Crystal & System & Functional & Remark & Core-level C 1s binding-energy shift (relative to C bonded to 2 H and 2 C in gaseous butanal, 1.52 and 1.52 Å from its heavy neighbours) [eV] \\
\hline
α-cristobalite SiO2(101) with 4.9 single silanols per nm² & C atom (in a molecule with no bond to the surface; bonded to 2 H and 2 C; C-C 1.52 Å) of intact adsorbed butanal, coverage 0.61 per nm² & PBEsol ΔSCF on r²SCAN+rVV10 geometries & not checked against measurements; at best metastable, as a reacted form is lower & -0.16 \\